DFT-PBEsol predicts that AlLu2Si2 (No. 71) has a ΔH_f of -0.74 eV/atom.